DFT results

With r2SCAN+rVV10, we obtain for an O atom (in a molecule with no bond to the surface; bonded to C and Hf; accepting an H bond from O) of intact adsorbed Hf(MeCp)2Me(OMe) on amorphous SiO2 with 4.1 OH per nm² (coverage 0.69 per nm²) (remark: one small patch, and a learned potential made the glass; the surface is metastable, as it has a lower form) a bond length O-C of 1.42 Å, a bond length O-Hf of 2.01 Å, a hydrogen-bond length from H to its acceptor (accepted from O) of 1.57 Å and a height above the adsorbate-free surface's top heavy atom of 1.2 Å.
With r2SCAN+rVV10, we obtain for an O atom (in CO2; bonded to C; accepting an H bond from O) of reacted CO2 (turned into CHO3 (with OH from the slab, on Hf)) on amorphous HfO2 surface with OH at an areal density of 6.7 nm⁻² (coverage 0.84 per nm²) (remark: one small patch, and a learned potential made the glass; other products may be lower) a bond length O-C of 1.23 Å, a hydrogen-bond length from H to its acceptor (accepted from O) of 1.56 Å and a height above the adsorbate-free surface's top heavy atom of -0.2 Å.
With r2SCAN+rVV10, we obtain for an O atom (bonded to C, and to 3 Mo of the surface) of intact adsorbed tBuCOOH on bare (110)-oriented molybdenum surface (coverage 0.89 per nm²) a bond length O-C of 1.44 Å, a shortest bond length O-Mo (to the surface) of 2.15 Å, a longest bond length O-Mo (to the surface) of 2.32 Å and a height above the adsorbate-free surface's top heavy atom of 1.5 Å.
Calculations on an O atom (bonded to C, and to W of the surface) of intact adsorbed CO on bare (110)-oriented tungsten surface (coverage 0.88 per nm²) with r2SCAN+rVV10 yield a bond length O-C of 1.26 Å, a bond length O-W (to the surface) of 2.20 Å and a height above the adsorbate-free surface's top heavy atom of 2.2 Å.
Calculations on an oxygen interstitial paired with a substitutional magnesium impurity at the silicon site (O_i–Mg_Si) in 4H-silicon carbide (4H polytype, charge 0, Cs symmetry) with HSE06 at r2SCAN's lattice yield a bond length O-C (at the defect) of 1.296 Å.
With r2SCAN+rVV10, we obtain for an O atom (in C6H15O3Si; bonded to C and Si; accepting an H bond from O; one of 3 alike) of the adsorbed product of the step O-H* + Si(OEt)4 → O-Si(OEt)3* + EtOH on hydroxylated alpha-phase Al2O3 (0001) with 15.3 × 10¹⁴ bridging OH groups per cm² (coverage 0.73 per nm²) (remark: the product may have lower forms) a bond length O-C of 1.44 Å, a bond length O-Si of 1.65 Å, a hydrogen-bond length from H to its acceptor (accepted from O) of 1.78 Å and a height above the adsorbate-free surface's top heavy atom of 2.4 Å.
Calculations on an O atom (bonded to C and Hf, and to Si of the surface) of intact adsorbed Hf(OMe)4 on amorphous Si3N4 with 4.3 NH2 and 4.3 NH per nm² (coverage 0.86 per nm²) with r2SCAN+rVV10 (remark: one small patch, and a learned potential made the glass; the surface is metastable, as it has a lower form) yield a bond length O-C of 1.41 Å, a bond length O-Hf of 2.22 Å, a bond length O-Si (to the surface) of 1.83 Å and a height above the adsorbate-free surface's top heavy atom of -0.1 Å.
With r2SCAN+rVV10, we obtain for an O atom (in CO; bonded to C) of reacted Cr(CO)6 (split into C5CrO5 (on Ru) and CO (on Ru)) on Ru(0001), with a quarter layer of O in hcp hollows (2×2) (coverage 0.99 per nm²) (remark: other products may be lower) a bond length O-C of 1.15 Å and a height above the adsorbate-free surface's top heavy atom of 1.8 Å.
Calculations on an O atom (bonded to C, and to Ir of the surface; accepting an H bond from O) of intact adsorbed acetylacetone (enol) on bare Ir(111) (coverage 0.98 per nm²) with r2SCAN+rVV10 yield a bond length O-C of 1.40 Å, a bond length O-Ir (to the surface) of 2.04 Å, a hydrogen-bond length from H to its acceptor (accepted from O) of 1.60 Å and a height above the adsorbate-free surface's top heavy atom of 2.0 Å.